DFT results

## orthorhombic Li4Ta3W4Re3N16 (Amm2)
DFT (PBEsol) results
E_f: -0.87 eV atom⁻¹

## hexagonal LaAg5 (P6/mmm)
DFT-LDA results
modulus of rigidity: 33 GPa
Young's modulus (Y): 89 GPa

## monoclinic BaSb2As (C2)
r2SCAN+rVV10 results
volumetric mass density: 5.87 g/cm^3
E_hull (compound itself excluded from the hull): 3 meV/atom
atomization energy per atom: 3.44 eV atom⁻¹
N(E_F): 0.09 per eV per atom

## orthorhombic dimolybdenum carbide, isolated Cu solute atom
r2SCAN meta-GGA results
solution energy of Cu: 1.55 eV
copper solution energy E_sol at saturation: 1.55 eV
change in crystal volume on incorporating a single copper impurity: -1.9 Å3
solution enthalpy difference (at saturation minus from the element): 0.00 eV

## rhombohedral SrPbSe2 (R-3m)
HSE06 with spin-orbit coupling results
calculated VBM–CBM gap: 1.64 eV

## MgUHf22O24N16 (Pm)
r2SCANh results
cell volume per atom: 13.9 Å3/atom

## triclinic InMoAs22Te12Se24 (P1)
r2SCAN+rVV10 results
magnetization M: 0.00 Bohr magnetons per atom

## La2CdTe4 (Fd-3m)
r2SCAN+rVV10 results
calculated VBM–CBM gap: 0.48 eV

## orthorhombic DySbO3 (Pnma)
HSE06 hybrid DFT results
remark: 4f levels left out
calculated smallest direct gap: 3.79 eV
calculated energy gap including spin-orbit interaction: 3.39 eV

## monoclinic WNiPt (C2/c)
r2SCAN meta-GGA results
bulk modulus B_0: 291 GPa

## monoclinic MgZrNi3ZnSb3 (Cm)
r2SCAN+rVV10 results
cell volume per atom: 18.1 Å3/atom

## rhombohedral ZrSnO3 (R-3)
r2SCAN meta-GGA results
volumetric mass density: 4.70 g/cm^3
E_hull (compound itself excluded from the hull): 136 meV/atom
atomization energy per atom: 6.16 eV atom⁻¹

## rhombohedral Ti3VO6 (R3)
SCAN results
largest local moment: 1.84 Bohr magnetons
volume magnetization μ_0M: 0.11 T
abs((N_↑ − N_↓)/(N_↑ + N_↓)) at E_F: 100 %
FM stabilisation energy against the most favourable competing order: 68 meV per magnetic atom

## tetragonal Fe9Co2Cu (P4/mmm)
r2SCAN meta-GGA results
magnetization M: 2.35 Bohr magnetons per atom

## Hf3CuO (Cmcm)
r2SCAN meta-GGA results
cell volume per atom: 15.8 Å3/atom

## orthorhombic La4SiTe3(201) surface (Cmmm)
r2SCAN meta-GGA results
NH3 adsorption energy ΔE_ads in the molecular state from r2SCAN: -0.85 eV

## KTh2O2Te2Cl (P4/nmm)
the study of doping limits (r2SCAN+rVV10, against HSE06's band edges) results
E_pin(p-type) − E_VBM: 0.78 eV

## tetragonal KRu2P2 (I4/mmm)
r2SCAN meta-GGA results
volumetric mass density: 4.98 g/cm^3
E_hull (compound itself excluded from the hull): -82 meV/atom
atomization energy per atom: 4.78 eV atom⁻¹
N(E_F): 0.43 per eV per atom

## Ga15Al16Ge2As31 (R3m), (10-11) surface
r2SCAN meta-GGA results
surface energy γ: 1.05 J/m²

## Ni8Al15SiO32 (Cmm2)
r2SCAN meta-GGA results
remark: the magnetic order is undecided
magnetization M: 0.12 Bohr magnetons per atom

## Ba2PtH4 (Pnma), (110) surface
r2SCAN+rVV10 results
surface energy γ: 0.66 J/m²

## orthorhombic SRO (Cmcm)
r2SCAN meta-GGA results
Wulff-averaged surface energy: 1.22 J/m²
fractional area of the dominant set of symmetry-equivalent faces on the Wulff polyhedron: 39 %
ECS flatness: 1.01
Wulff shape elongation: 1.1
equilibrium morphology sphericity: 0.93
formation energy E_f of 5 nm NPs: -1.899 eV atom⁻¹

## orthorhombic Nb10Co2Pt3 (Pnnm), v_Co^×, Co-rich growth conditions
r2SCAN meta-GGA results
formation energy E_f: 2.81 eV

## triclinic Mn2AuInTe2O12(001) surface (P-1), on: cation
r2SCAN+U results
E_ads(H2O) on a metal or metalloid ion: -1.31 eV
E_ads(NH3) on a metal or metalloid ion: -2.04 eV
adsorption energy difference (H2O minus NH3) at a metal or metalloid cation site: 0.73 eV